Computed values

gas-phase ion-pair formation e⁻ + MoO2H(iPr-amd) → Mo(O)H(iPr-amd)⁺ + O⁻ + e⁻, iPr-amd: N,N'-diisopropylacetamidinato | ωB97M-V//ωB97X-D3(BJ) (remark: not checked against measurements) | thermodynamic energy threshold E_thr at 0 K 11.21 eV